{"compound": "the reaction Al(iPr-amd)I* → Al(iPr-amd)* + I* on Al-terminated Ni2Al3(10-11)", "system": "iPr-amd: N,N'-diisopropylacetamidinate", "method": "optB88-vdW//rev-vdW-DF2", "remark": "this method puts whole depositions too far uphill", "reaction energy (each species adsorbed separately) [eV]": 0.02}
{"compound": "reaction C6H6* → cyclo[CCHCHCHCHCH]* + H* on Si-terminated Mo5Si3(110)", "method": "rev-vdW-DF2", "remark": "not checked against measurements", "reaction energy (each species adsorbed separately) [eV]": -0.29}
{"compound": "fluorinated w-ZnO(0001) bearing 5.6 bridging F per nm²", "system": "etch step *ZnF + *O + HF(g) + HF(g) → *ZnF-F + *O-H + HF(g), where F is shared with Zn and Zn (HF splitting its H-F bond over ZnF and O, with a second HF as the proton's relay), reactant geometry around one O of the site: r(O-Zn) = 1.95, 2.01, 2.04, 2.05 Å, in-plane cell area 1.08 nm²", "method": "r2SCAN+rVV10", "remark": "not checked against measurements; the polar slab has an unscreened field", "reaction energy (from the separated reactants to the separated products) [eV]": -1.02}
{"compound": "the reaction SiCH3* → CH3* + Si* on Si-terminated NiSi2(111) precovered with 5.2 CH3 per nm²", "system": "1.15 nm² cell", "method": "rev-vdW-DF2", "remark": "not checked against measurements", "reaction energy (each species adsorbed separately) [eV]": -0.20}